Relaxed structures from a DFT study of interstitial Pt in HfZrO4 (P21)

They can include metastable forms and reference structures, such as a clean host or a free molecule. Learned potentials proposed many of the starting structures, and made any amorphous part.

A periodic cell (Hf16O64PtZr16, charge +4), relaxed in r2SCAN with forces of up to 0.15 eV/Å left:
97
Lattice="-0.0046 0 10.5321 10.0993 0 5.2652 -0.0023 10.1551 5.266" pbc="T T T"
Zr 1.113 2.529 2.493
Zr 3.855 0.01 2.657
O 2.767 3.124 3.469
O 0.148 1.247 3.821
O 5.119 1.262 3.793
O 0.212 6.336 3.857
O 0.145 3.795 4.097
O 2.728 0.58 4.336
O 4.941 3.745 4.682
O 2.709 5.994 4.735
Hf 3.619 2.203 5.221
Hf 1.07 5.098 5.511
O 2.244 3.435 6.04
O 2.242 8.469 6.014
O 7.35 3.251 6.077
O 4.968 1.228 6.413
O 9.92 1.258 6.453
O 4.83 6.325 6.46
O 2.37 0.942 6.856
O 7.304 0.633 7.054
O 5.205 3.863 7.232
O 7.282 5.901 7.2
O 2.093 5.784 7.281
Zr 1.17 2.551 7.697
Zr 1.181 7.6 7.717
Zr 6.215 7.62 7.716
Zr 6.428 2.351 7.787
Zr 3.842 5.035 8.055
Zr 8.928 5.121 8.087
O 2.826 3.194 8.643
O 2.892 8.309 8.559
O 7.921 8.379 8.613
O 7.773 3.48 8.802
O 0.164 1.247 9.076
O 5.106 1.302 9.064
O 0.141 6.342 9.147
O 5.16 6.345 9.055
O 5.26 8.924 9.227
O 0.126 3.783 9.336
O 0.162 8.854 9.304
O 2.701 0.559 9.546
O 7.767 0.914 9.628
O 7.948 5.915 9.809
O 2.703 5.873 9.912
O 4.83 3.924 9.951
Hf 3.61 2.134 10.315
Hf 3.92 7.748 10.26
Hf 8.929 7.655 10.34
Hf 8.915 2.538 10.38
Hf 6.247 0.009 10.632
Hf 6.266 10.118 10.618
Hf 6.463 5.041 10.707
Hf 0.903 5.093 10.659
Hf 1.12 10.075 10.667
O 2.244 3.447 11.198
O 7.259 8.351 11.22
O 7.273 3.29 11.323
Pt 3.673 4.855 11.305
O 2.248 8.392 11.259
O 4.934 6.37 11.535
O 9.926 1.239 11.683
O 4.927 1.309 11.654
O 9.859 6.372 11.752
O 4.889 8.842 11.838
O 9.928 8.887 11.888
O 9.873 3.796 11.965
O 2.352 1.01 12.085
O 7.274 0.74 12.334
O 7.224 5.833 12.438
O 4.999 3.963 12.517
O 2.282 5.666 12.522
Zr 1.228 7.617 13.026
Zr 6.231 7.6 13.005
Zr 6.302 2.416 13.059
Zr 3.888 10.098 13.179
Zr 8.931 10.093 13.297
Zr 8.862 5.096 13.36
O 2.945 8.28 13.83
O 7.916 8.319 13.882
O 7.817 3.353 13.977
Zr 3.8 4.909 13.984
O 5.248 6.318 14.454
O 0.215 8.866 14.54
O 5.27 8.917 14.516
O 7.828 0.823 14.952
O 7.899 5.805 15.149
Hf 8.892 2.494 15.602
Hf 8.871 7.599 15.642
Hf 3.908 7.679 15.645
Hf 1.098 10.107 15.93
Hf 6.267 5.004 16.149
O 7.27 8.44 16.488
O 9.919 6.371 17.043
O 4.881 8.905 17.123
O 9.921 3.806 17.22
O 9.961 8.864 17.19
Zr 8.924 10.125 18.533

A periodic cell (Hf16O64PtZr16, charge +2), relaxed in r2SCAN with forces of up to 0.20 eV/Å left:
97
Lattice="-0.0046 0 10.5321 10.0993 0 5.2652 -0.0023 10.1551 5.266" pbc="T T T"
O 2.19 0.81 1.859
Zr 1.159 2.555 2.499
Zr 3.862 0.053 2.753
O 2.858 3.204 3.411
O 5.215 1.272 3.842
O 0.203 1.286 3.857
O 0.157 6.371 3.918
O 0.199 3.827 4.081
O 2.855 0.692 4.548
O 7.893 0.772 4.528
O 2.787 5.885 4.719
Hf 3.848 2.466 5.183
Hf 1.095 5.094 5.492
O 2.19 3.318 5.986
O 7.28 3.293 5.99
O 2.199 8.405 5.99
O 4.888 1.217 6.443
O 4.847 6.345 6.443
O 9.914 1.297 6.47
O 4.879 3.776 6.722
O 2.184 0.751 7.146
O 7.249 0.701 7.151
O 7.185 5.77 7.223
O 2.124 5.8 7.25
Zr 1.165 2.548 7.722
Zr 6.286 2.522 7.72
Zr 1.167 7.645 7.734
Zr 6.225 7.616 7.738
Zr 3.865 5.052 7.982
Zr 8.927 0.022 8.053
Zr 8.915 5.098 8.086
O 2.899 3.232 8.562
O 7.976 3.259 8.625
O 7.938 8.337 8.608
O 2.872 8.38 8.589
O 5.223 1.172 9.036
O 5.126 6.344 9.048
O 0.179 1.281 9.126
O 0.128 6.383 9.157
O 5.37 3.68 9.299
O 0.161 3.826 9.338
O 0.187 8.904 9.317
O 5.271 8.916 9.286
O 2.823 0.657 9.748
O 7.9 0.753 9.812
O 2.649 5.937 9.824
O 7.898 5.865 9.811
Hf 3.899 2.336 10.155
Hf 3.886 7.753 10.285
Hf 8.946 2.531 10.363
Hf 8.933 7.653 10.361
Hf 6.356 4.987 10.649
Hf 1.145 0.005 10.701
Hf 0.93 5.139 10.711
Hf 1.171 10.146 10.702
Hf 6.261 10.144 10.684
O 2.279 3.351 11.13
Pt 3.656 4.837 11.127
O 7.256 8.366 11.235
O 7.287 3.256 11.259
O 2.226 8.385 11.27
O 4.886 6.363 11.533
O 4.882 1.324 11.677
O 9.913 1.274 11.728
O 9.868 6.378 11.771
O 4.887 8.833 11.896
O 9.914 8.913 11.92
O 9.893 3.82 11.95
O 5.008 3.941 12.236
O 7.209 0.7 12.44
O 7.207 5.803 12.426
O 1.984 5.742 12.609
Zr 1.167 7.623 13.03
Zr 6.263 7.598 13.002
Zr 6.265 2.499 13.057
Zr 3.849 10.063 13.245
Zr 8.922 0 13.309
Zr 8.882 5.109 13.337
Zr 3.761 5.045 13.696
O 7.907 3.291 13.909
O 2.901 8.263 13.877
O 7.92 8.349 13.87
O 5.225 6.338 14.413
O 0.192 8.906 14.587
O 5.252 8.864 14.582
O 5.174 3.781 14.774
O 7.877 5.849 15.097
Hf 8.909 2.527 15.622
Hf 8.892 7.668 15.624
Hf 3.888 7.674 15.669
Hf 6.237 10.143 15.945
Hf 6.242 5.077 15.998
O 7.224 8.363 16.501
O 9.787 6.387 17.034
O 9.923 3.813 17.198
O 4.854 8.911 17.189
O 9.916 8.895 17.181

A periodic cell (Hf16O64PtZr16), relaxed in r2SCAN with forces of up to 0.36 eV/Å left:
97
Lattice="-0.0046 0 10.5321 10.0993 0 5.2652 -0.0023 10.1551 5.266" pbc="T T T"
O 2.029 0.426 2.069
Zr 1.188 2.528 2.522
Zr 3.871 0.005 2.797
O 2.886 3.273 3.377
O 0.197 1.316 3.895
O 5.242 1.283 3.851
O 0.159 6.403 3.907
O 0.203 3.866 4.071
O 7.919 0.8 4.546
O 2.873 0.761 4.577
O 2.862 5.824 4.612
Hf 3.883 2.56 5.114
Hf 6.258 0.032 5.417
Hf 1.176 0.05 5.434
Hf 1.166 5.125 5.45
O 2.164 8.298 5.927
O 2.186 3.303 5.953
O 7.281 3.305 5.957
O 4.884 1.284 6.435
O 9.889 1.322 6.498
O 4.829 6.349 6.498
O 4.869 3.823 6.677
O 2.142 0.732 7.191
O 7.242 0.722 7.151
O 7.15 5.746 7.245
O 2.135 5.764 7.252
Zr 1.172 2.588 7.708
Zr 6.278 2.561 7.695
Zr 1.212 7.707 7.716
Zr 6.21 7.6 7.773
Zr 8.936 0.057 8.051
Zr 3.854 5.038 8.078
Zr 8.899 5.119 8.117
O 2.951 3.105 8.508
O 8.017 3.216 8.573
O 2.93 8.327 8.612
O 7.943 8.346 8.603
O 5.307 1.157 9.021
O 0.073 6.487 9.083
O 0.227 1.331 9.165
O 5.165 6.313 9.172
O 5.366 3.726 9.286
O 0.196 3.9 9.316
O 5.265 8.903 9.319
O 0.204 8.951 9.313
O 2.927 0.499 9.788
O 7.933 0.728 9.844
O 7.875 5.829 9.845
O 2.688 6.06 9.836
Hf 3.98 2.242 10.179
Hf 8.942 2.577 10.366
Hf 3.882 7.695 10.377
Hf 8.923 7.651 10.369
Hf 0.787 5.344 10.642
Hf 1.182 0.036 10.74
Hf 6.189 5.052 10.721
Pt 2.987 4.385 10.996
O 7.295 3.288 11.232
O 7.245 8.381 11.225
O 2.213 8.451 11.26
O 2.378 2.499 11.397
O 4.921 1.237 11.704
O 9.904 6.394 11.742
O 9.912 1.332 11.752
O 4.846 6.405 11.755
O 9.911 3.861 11.921
O 4.895 8.905 11.899
O 9.892 8.922 11.908
O 5.054 3.863 12.081
O 7.241 0.689 12.444
O 7.203 5.833 12.445
O 1.986 5.901 12.535
Zr 6.284 2.531 13.035
Zr 6.215 7.639 12.995
Zr 1.153 7.694 13.028
Zr 3.842 10.091 13.239
Zr 8.94 0.047 13.342
Zr 8.878 5.134 13.276
Zr 3.834 5.112 13.397
O 2.934 8.25 13.834
O 7.972 3.277 13.873
O 7.913 8.389 13.873
O 5.262 6.354 14.427
O 0.192 8.949 14.607
O 5.253 8.86 14.586
O 5.238 3.823 14.655
O 7.924 5.829 15.123
Hf 8.956 2.581 15.628
Hf 3.887 7.63 15.637
Hf 8.863 7.747 15.599
Hf 6.217 5.106 15.98
Hf 6.262 10.108 15.96
O 7.193 8.323 16.517
O 9.701 6.502 17.084
O 9.988 3.882 17.161
O 4.852 8.874 17.205
O 9.894 8.97 17.165

A periodic cell (Hf16O64PtZr16, charge -2), relaxed in r2SCAN with forces of up to 0.39 eV/Å left:
97
Lattice="-0.0046 0 10.5321 10.0993 0 5.2652 -0.0023 10.1551 5.266" pbc="T T T"
O 1.926 0.334 2.067
Zr 1.403 2.43 2.697
Zr 3.842 0.05 2.816
O 3.425 2.083 2.946
O 2.401 3.978 3.676
O 0.167 6.339 3.797
O 5.428 1.247 3.951
O 0.185 1.272 3.958
O 0.001 3.817 4.072
O 7.958 0.706 4.6
O 2.907 0.528 4.729
Hf 3.839 2.483 4.957
Hf 1.273 4.992 5.252
Hf 6.229 0.018 5.428
Hf 1.116 0.005 5.463
O 2.155 3.12 5.94
O 7.172 3.283 5.872
O 2.14 8.337 5.898
O 4.809 1.33 6.442
O 4.824 6.421 6.431
O 9.801 1.314 6.533
O 4.812 3.88 6.571
O 2.11 5.711 7.112
O 7.162 0.701 7.176
O 7.13 5.76 7.163
O 2.065 0.665 7.259
Zr 6.2 2.604 7.619
Zr 1.167 7.669 7.637
Zr 1.154 2.583 7.701
Zr 6.193 7.639 7.731
Zr 3.84 0.056 8.027
Zr 8.932 0.071 8.029
Zr 3.822 5.116 8.012
Zr 8.877 5.064 8.023
O 2.964 3.198 8.526
O 2.896 8.238 8.546
O 7.895 3.193 8.55
O 7.925 8.332 8.567
O 0.164 1.324 9.144
O 5.3 1.292 9.067
O 0.124 6.428 9.069
O 5.181 6.381 9.111
O 0.143 3.913 9.231
O 5.319 3.885 9.221
O 0.164 8.92 9.287
O 5.213 8.905 9.302
O 7.923 0.719 9.825
O 2.795 5.831 9.773
O 7.85 5.845 9.79
O 2.949 0.596 9.886
Hf 4.181 2.521 10.302
Hf 8.922 7.617 10.326
Hf 3.809 7.656 10.318
Hf 8.862 2.559 10.372
Hf 1.143 0.037 10.733
Hf 6.185 5.15 10.675
Hf 1.03 5.325 10.669
Pt 1.85 2.888 10.8
O 7.176 3.309 11.202
O 2.099 8.317 11.183
O 7.212 8.322 11.181
O 4.983 1.266 11.672
O 4.815 6.416 11.695
O 9.885 6.358 11.668
O 9.86 1.321 11.769
O 9.896 3.831 11.887
O 4.815 3.879 11.867
O 4.835 8.935 11.896
O 9.835 8.894 11.873
O 7.23 0.729 12.441
O 7.16 5.808 12.425
O 2.121 5.915 12.355
Zr 6.151 2.576 13.008
Zr 1.147 7.694 13.004
Zr 6.202 7.677 12.952
Zr 8.902 5.116 13.24
Zr 8.896 0.055 13.345
Zr 3.793 5.22 13.331
O 7.899 3.256 13.832
O 2.915 8.365 13.787
O 7.905 8.367 13.83
O 5.222 6.413 14.369
O 5.146 3.871 14.509
O 5.266 8.944 14.541
O 0.19 8.914 14.581
O 7.871 5.849 15.057
O 2.838 6.09 15.086
Hf 8.913 2.594 15.62
Hf 8.872 7.675 15.562
Hf 3.869 7.75 15.602
Hf 6.165 5.13 15.916
Hf 6.269 10.137 15.943
O 7.207 8.342 16.476
O 9.796 6.484 17.004
O 9.765 3.953 17.057
O 4.853 8.941 17.184
O 9.869 8.954 17.178

A periodic cell (Hf16O64PtZr16, charge -4), relaxed in r2SCAN with forces of up to 0.55 eV/Å left:
97
Lattice="-0.0046 0 10.5321 10.0993 0 5.2652 -0.0023 10.1551 5.266" pbc="T T T"
O 1.899 0.274 2.11
Zr 1.417 2.385 2.635
Zr 3.854 0.045 2.804
O 3.42 2.072 2.943
O 2.375 3.953 3.716
O 0.175 6.361 3.797
O 5.412 1.234 3.95
O 0.172 1.28 3.982
O 7.925 0.704 4.594
O 2.911 0.52 4.735
Hf 3.821 2.473 4.959
Hf 1.282 4.983 5.263
Hf 6.23 0.019 5.435
Hf 1.105 0.025 5.467
O 7.177 3.268 5.88
O 2.157 8.342 5.887
O 2.153 3.099 5.966
O 4.8 1.332 6.443
O 4.834 6.414 6.406
O 9.697 1.288 6.582
O 4.82 3.882 6.584
O 2.128 5.721 7.111
O 7.124 0.678 7.197
O 7.127 5.755 7.155
O 2.057 0.642 7.284
Zr 6.197 2.6 7.634
Zr 1.185 7.708 7.613
Zr 6.198 7.625 7.71
Zr 1.166 2.566 7.77
Zr 3.858 0.045 8.031
Zr 8.916 0.059 8.04
Zr 3.828 5.104 8.02
Zr 8.889 5.078 8.02
O 2.986 3.196 8.501
O 2.917 8.273 8.536
O 7.885 3.196 8.555
O 7.926 8.318 8.56
O 0.102 6.457 9.029
O 0.079 1.298 9.105
O 5.304 1.294 9.079
O 5.191 6.376 9.088
O 5.3 3.872 9.249
O 0.185 3.934 9.253
O 0.161 8.929 9.294
O 5.23 8.905 9.289
O 10.075 3.849 9.358
O 2.78 5.962 9.72
O 7.911 0.718 9.831
O 7.853 5.851 9.787
O 3.051 0.488 9.881
Hf 4.085 2.507 10.337
Hf 8.941 7.632 10.329
Hf 3.82 7.684 10.309
Hf 8.884 2.559 10.379
Hf 1.185 0.156 10.731
Hf 6.198 5.128 10.668
Hf 1.099 5.435 10.666
Pt 1.817 3.001 10.868
O 7.223 3.31 11.212
O 2.094 8.339 11.175
O 7.214 8.319 11.173
O 4.817 6.392 11.645
O 4.971 1.258 11.689
O 9.902 6.359 11.652
O 9.857 1.327 11.777
O 4.92 3.846 11.909
O 9.923 3.83 11.916
O 4.835 8.917 11.886
O 9.835 8.896 11.869
O 7.217 0.729 12.428
O 7.187 5.806 12.414
O 2.107 6.007 12.372
Zr 6.191 7.635 12.944
Zr 6.185 2.564 13.022
Zr 1.133 7.744 13.017
Zr 8.925 5.114 13.243
Zr 8.869 0.045 13.338
Zr 3.716 5.109 13.254
O 7.897 8.345 13.819
O 2.924 8.354 13.77
O 7.914 3.273 13.852
O 5.208 6.364 14.319
O 5.139 3.834 14.53
O 5.293 8.913 14.52
O 0.189 8.941 14.584
O 7.865 5.851 15.058
O 2.838 6.069 15.08
Hf 8.966 2.599 15.644
Hf 3.857 7.73 15.569
Hf 8.866 7.677 15.554
Hf 6.158 5.106 15.893
Hf 6.24 10.145 15.927
O 7.211 8.354 16.468
O 9.767 6.507 17.021
O 9.75 3.962 17.062
O 4.859 8.929 17.17
O 9.858 8.972 17.165

A periodic cell (Hf16O64PtZr16, charge -3, atomic moments summing to 0.8 μB), relaxed in r2SCAN with forces of up to 0.57 eV/Å left:
97
Lattice="-0.0046 0 10.5321 10.0993 0 5.2652 -0.0023 10.1551 5.266" pbc="T T T"
O 1.91 0.293 2.104
Zr 1.419 2.394 2.681
Zr 3.849 0.044 2.812
O 3.433 2.076 2.943
O 2.401 3.964 3.7
O 0.172 6.352 3.797
O 5.422 1.24 3.952
O 0.173 1.274 3.975
O 7.941 0.704 4.597
O 2.906 0.529 4.731
Hf 3.833 2.48 4.958
Hf 1.278 4.987 5.258
Hf 6.23 0.019 5.432
Hf 1.11 0.013 5.465
O 7.17 3.272 5.876
O 2.151 8.344 5.893
O 2.154 3.112 5.952
O 4.804 1.332 6.443
O 4.829 6.418 6.418
O 9.736 1.304 6.564
O 4.814 3.882 6.579
O 2.12 5.717 7.111
O 7.137 0.688 7.189
O 7.13 5.756 7.159
O 2.059 0.653 7.268
Zr 6.197 2.601 7.63
Zr 1.175 7.693 7.622
Zr 1.157 2.575 7.728
Zr 6.197 7.632 7.721
Zr 3.848 0.05 8.027
Zr 8.922 0.066 8.034
Zr 3.825 5.112 8.014
Zr 8.886 5.072 8.019
O 2.968 3.194 8.516
O 2.907 8.25 8.543
O 7.888 3.197 8.553
O 7.928 8.325 8.563
O 0.116 6.443 9.049
O 0.119 1.317 9.12
O 5.298 1.296 9.074
O 5.188 6.379 9.099
O 0.166 3.921 9.237
O 5.301 3.877 9.238
O 10.093 3.832 9.342
O 0.162 8.924 9.289
O 5.222 8.905 9.294
O 7.915 0.721 9.827
O 7.853 5.848 9.788
O 2.795 5.891 9.751
O 3.011 0.529 9.875
Hf 4.119 2.511 10.318
Hf 8.936 7.628 10.326
Hf 3.816 7.667 10.314
Hf 8.872 2.561 10.372
Hf 1.167 0.105 10.737
Hf 6.192 5.137 10.671
Hf 1.067 5.376 10.664
Pt 1.818 2.933 10.856
O 7.198 3.31 11.208
O 2.097 8.326 11.177
O 7.215 8.321 11.176
O 4.974 1.262 11.678
O 4.819 6.403 11.672
O 9.894 6.359 11.66
O 9.856 1.325 11.771
O 9.908 3.832 11.897
O 4.858 3.862 11.887
O 4.835 8.924 11.888
O 9.836 8.898 11.868
O 7.222 0.729 12.435
O 7.173 5.806 12.419
O 2.115 5.956 12.366
Zr 6.2 7.659 12.945
Zr 6.163 2.57 13.011
Zr 1.14 7.72 13.01
Zr 8.915 5.117 13.24
Zr 8.884 0.052 13.342
Zr 3.763 5.179 13.304
O 7.903 3.266 13.841
O 2.923 8.353 13.776
O 7.903 8.354 13.823
O 5.215 6.39 14.345
O 5.146 3.855 14.519
O 5.284 8.927 14.528
O 0.193 8.932 14.579
O 7.869 5.849 15.057
O 2.839 6.082 15.086
Hf 8.933 2.596 15.629
Hf 3.864 7.746 15.586
Hf 8.87 7.676 15.558
Hf 6.164 5.119 15.907
Hf 6.253 10.143 15.933
O 7.209 8.348 16.471
O 9.749 3.965 17.046
O 9.784 6.497 17.013
O 4.858 8.935 17.177
O 9.863 8.964 17.17

A periodic cell (Hf16O64PtZr16, charge -1, atomic moments summing to 0.9 μB), relaxed in r2SCAN with forces of up to 0.18 eV/Å left:
97
Lattice="-0.0046 0 10.5321 10.0993 0 5.2652 -0.0023 10.1551 5.266" pbc="T T T"
O 2.031 0.417 2.135
Zr 1.208 2.485 2.422
Zr 3.882 0.027 2.82
O 2.911 3.199 3.288
O 0.203 1.323 3.874
O 5.248 1.298 3.875
O 0.182 6.411 3.91
O 0.209 3.875 4.055
O 7.891 0.811 4.541
O 2.892 0.743 4.613
O 2.878 5.807 4.638
Hf 3.873 2.555 5.123
Hf 6.258 0.048 5.434
Hf 1.175 0.052 5.432
Hf 1.164 5.12 5.45
O 2.164 3.279 5.922
O 7.283 3.3 5.976
O 2.18 8.283 5.952
O 4.865 1.302 6.452
O 9.741 1.277 6.539
O 4.843 6.376 6.505
O 4.864 3.833 6.691
O 2.127 0.726 7.207
O 7.176 0.683 7.206
O 2.147 5.737 7.23
O 7.177 5.783 7.241
Zr 1.141 2.582 7.705
Zr 6.254 2.561 7.735
Zr 1.241 7.68 7.738
Zr 6.222 7.628 7.756
Zr 8.918 0.037 8.066
Zr 3.871 5.037 8.104
Zr 8.927 5.119 8.109
O 2.932 3.119 8.487
O 8.019 3.237 8.567
O 7.954 8.343 8.607
O 2.963 8.35 8.606
O 5.218 1.198 9.063
O 0.151 1.325 9.115
O 0.083 6.462 9.108
O 5.178 6.341 9.17
O 5.404 3.742 9.27
O 0.216 3.897 9.309
O 0.209 8.941 9.337
O 5.284 8.916 9.317
O 2.621 6.114 9.732
O 2.938 0.337 9.771
O 7.901 0.757 9.836
O 7.904 5.837 9.842
Hf 3.749 2.217 10.199
Hf 8.952 2.588 10.341
Hf 3.897 7.697 10.366
Hf 8.953 7.664 10.382
Hf 6.215 0.018 10.69
Hf 6.217 5.053 10.712
Hf 0.901 5.29 10.658
Hf 1.181 0.09 10.774
O 1.858 2.148 11.015
Pt 3.272 4.496 10.998
O 7.306 3.282 11.234
O 7.274 8.407 11.228
O 2.228 8.451 11.263
O 4.832 1.315 11.726
O 9.898 1.325 11.73
O 9.92 6.393 11.749
O 4.892 6.453 11.763
O 9.904 3.862 11.92
O 4.904 8.919 11.884
O 9.925 8.911 11.936
O 5.151 3.966 12.178
O 7.2 0.702 12.443
O 7.244 5.865 12.437
O 2.019 5.877 12.547
Zr 1.172 7.691 13.031
Zr 6.234 7.653 12.992
Zr 6.295 2.544 13.058
Zr 3.849 10.082 13.227
Zr 8.92 0.034 13.333
Zr 8.892 5.15 13.299
Zr 3.862 5.13 13.45
O 2.978 8.18 13.807
O 7.966 3.304 13.894
O 7.944 8.354 13.879
O 5.288 6.366 14.446
O 5.281 8.878 14.574
O 0.201 8.962 14.61
O 5.217 3.829 14.7
O 7.916 5.831 15.135
Hf 8.97 2.582 15.637
Hf 3.892 7.654 15.641
Hf 8.876 7.719 15.618
Hf 6.224 5.106 16.001
O 7.206 8.371 16.513
O 9.766 6.473 17.069
O 10.001 3.871 17.155
O 4.859 8.918 17.193
O 9.904 8.96 17.176

A periodic cell (Hf16O64PtZr16, charge +1, atomic moments summing to 0.9 μB), relaxed in r2SCAN with forces of up to 0.18 eV/Å left:
97
Lattice="-0.0046 0 10.5321 10.0993 0 5.2652 -0.0023 10.1551 5.266" pbc="T T T"
O 2.155 0.725 1.914
Zr 1.168 2.557 2.477
Zr 3.862 0.046 2.774
O 2.883 3.229 3.376
O 0.2 1.276 3.868
O 5.224 1.281 3.852
O 0.165 6.371 3.908
O 0.206 3.829 4.067
O 7.899 0.768 4.537
O 2.863 0.712 4.569
O 2.823 5.859 4.678
Hf 3.86 2.505 5.151
Hf 1.173 0.001 5.434
Hf 6.252 0.015 5.428
Hf 1.124 5.093 5.47
O 2.181 3.294 5.964
O 7.257 3.281 5.973
O 2.194 8.374 5.981
O 4.878 1.262 6.451
O 9.889 1.285 6.478
O 4.844 6.359 6.474
O 4.866 3.806 6.696
O 2.16 0.734 7.169
O 7.235 0.699 7.169
O 2.144 5.781 7.22
O 7.183 5.774 7.227
Zr 1.157 2.549 7.716
Zr 6.272 2.534 7.718
Zr 1.189 7.632 7.747
Zr 6.227 7.626 7.745
Zr 3.876 5.055 8.018
Zr 8.926 0.017 8.063
Zr 8.909 5.1 8.09
O 2.904 3.213 8.545
O 7.994 3.239 8.605
O 7.945 8.329 8.609
O 2.895 8.375 8.597
O 5.216 1.183 9.052
O 0.18 1.281 9.132
O 5.158 6.348 9.102
O 0.114 6.375 9.142
O 5.396 3.688 9.28
O 0.167 3.822 9.32
O 0.201 8.893 9.33
O 5.275 8.916 9.304
O 2.826 0.638 9.774
O 7.896 0.75 9.823
O 7.896 5.856 9.825
O 2.609 5.998 9.756
Hf 3.876 2.348 10.182
Hf 3.901 7.732 10.321
Hf 8.943 2.54 10.354
Hf 8.931 7.644 10.374
Hf 1.142 0.006 10.72
Hf 6.306 5.028 10.681
Hf 0.941 5.119 10.702
Pt 3.593 4.806 11.019
O 2.13 3.131 11.157
O 7.264 8.389 11.239
O 7.289 3.274 11.251
O 2.23 8.388 11.269
O 4.869 1.316 11.69
O 9.902 1.278 11.732
O 4.926 6.448 11.674
O 9.89 6.371 11.758
O 9.899 3.824 11.935
O 4.886 8.898 11.9
O 9.924 8.9 11.939
O 5.008 3.918 12.156
O 7.205 0.696 12.446
O 7.223 5.821 12.439
O 1.998 5.742 12.583
Zr 6.266 2.512 13.04
Zr 1.17 7.623 13.022
Zr 6.242 7.629 13.002
Zr 8.924 0.004 13.319
Zr 8.885 5.104 13.325
Zr 3.84 10.089 13.259
Zr 3.814 5.077 13.597
O 7.922 3.276 13.896
O 2.912 8.257 13.87
O 7.938 8.344 13.878
O 5.25 6.352 14.442
O 0.19 8.905 14.6
O 5.249 8.871 14.586
O 5.203 3.801 14.718
O 7.889 5.828 15.112
Hf 8.913 2.534 15.627
Hf 8.894 7.658 15.623
Hf 3.886 7.661 15.668
Hf 6.231 5.088 15.997
Hf 6.228 10.149 15.951
O 7.223 8.359 16.504
O 9.807 6.388 17.029
O 9.881 3.826 17.191
O 4.857 8.913 17.195
O 9.916 8.898 17.188

A periodic cell (Hf16O64PtZr16, charge +3, atomic moments summing to 0.9 μB), relaxed in r2SCAN with forces of up to 0.33 eV/Å left:
97
Lattice="-0.0046 0 10.5321 10.0993 0 5.2652 -0.0023 10.1551 5.266" pbc="T T T"
O 2.207 0.833 1.822
Zr 1.159 2.555 2.503
Zr 3.86 0.052 2.746
O 2.865 3.206 3.406
O 5.21 1.269 3.844
O 0.196 1.284 3.851
O 0.211 6.352 3.868
O 0.18 3.819 4.074
O 2.848 0.688 4.534
O 7.89 0.77 4.521
O 2.8 5.88 4.704
Hf 3.836 2.449 5.184
Hf 1.104 5.088 5.483
O 2.198 3.321 5.985
O 7.282 3.28 6.018
O 2.196 8.4 5.982
O 4.881 1.212 6.445
O 4.846 6.342 6.447
O 9.906 1.295 6.478
O 4.906 3.769 6.787
O 2.179 0.742 7.131
O 7.239 0.723 7.152
O 2.12 5.8 7.241
O 7.203 5.798 7.227
Zr 1.161 2.539 7.714
Zr 6.281 2.507 7.747
Zr 1.168 7.643 7.721
Zr 6.221 7.627 7.734
Zr 3.853 5.059 7.975
Zr 8.923 0.02 8.05
Zr 8.923 5.108 8.078
O 2.874 3.219 8.569
O 7.945 8.338 8.602
O 2.875 8.377 8.582
O 7.893 3.329 8.679
O 5.197 1.204 9.043
O 0.179 1.272 9.129
O 0.127 6.373 9.134
O 5.125 6.353 9.054
O 0.142 3.81 9.325
O 0.182 8.9 9.309
O 5.273 8.922 9.277
O 5.2 3.759 9.478
O 2.809 0.603 9.726
O 7.882 0.78 9.791
O 2.646 5.92 9.821
O 7.939 5.875 9.819
Hf 3.818 2.267 10.186
Hf 8.94 7.66 10.349
Hf 3.895 7.759 10.271
Hf 8.938 2.535 10.368
Hf 6.409 5.017 10.681
Hf 0.897 5.122 10.664
Hf 1.163 10.144 10.689
Hf 6.257 10.147 10.679
O 2.254 3.351 11.127
Pt 3.644 4.835 11.14
O 7.269 8.373 11.234
O 7.294 3.284 11.286
O 2.223 8.375 11.256
O 4.87 6.357 11.552
O 4.882 1.323 11.68
O 9.903 1.27 11.72
O 9.876 6.376 11.744
O 9.897 3.819 11.944
O 4.89 8.833 11.879
O 9.912 8.912 11.909
O 5.011 3.943 12.256
O 7.212 0.71 12.431
O 7.206 5.826 12.439
O 2.112 5.674 12.507
Zr 6.264 7.624 13.009
Zr 1.172 7.651 13.011
Zr 6.27 2.487 13.065
Zr 3.849 10.061 13.225
Zr 8.92 0.003 13.303
Zr 8.881 5.099 13.325
Zr 3.835 5.03 13.751
O 2.92 8.235 13.85
O 7.893 3.298 13.921
O 7.92 8.353 13.876
O 5.267 6.344 14.436
O 0.21 8.895 14.562
O 5.249 8.881 14.569
O 5.173 3.778 14.817
O 7.908 5.827 15.119
Hf 8.895 2.515 15.626
Hf 8.892 7.661 15.622
Hf 3.889 7.676 15.665
Hf 6.239 10.146 15.942
Hf 6.265 5.074 16.028
Hf 1.122 10.15 15.969
O 7.231 8.374 16.495
O 9.845 6.392 17.032
O 9.918 3.819 17.199
O 4.855 8.913 17.178
O 9.922 8.897 17.178
